Calculations on the gas-phase ligand-exchange reaction SnCl4 + Al(C2H5)3 → Sn(C2H5)Cl3 + Al(C2H5)2Cl with PBE0-D3(BJ)//ωB97X-D3(BJ) (remark: not checked against measurements) yield an activation enthalpy at 298 K (from separated reactants, singlet path) of -15.8 kJ/mol.

With PBE0-D3(BJ), we obtain for the gas-phase reaction Rh(MeCp)(CO)2 + H2 → RhH(CO)2 + MeCpH (remark: not checked against measurements; the saddle lies below the separated products; oxidative addition wasn't searched) an activation enthalpy at 298 K (one step, from separated reactants) of 133.4 kJ/mol and an activation entropy at 298 K and 1 bar (one step, from separated reactants) of -108 J/(mol K).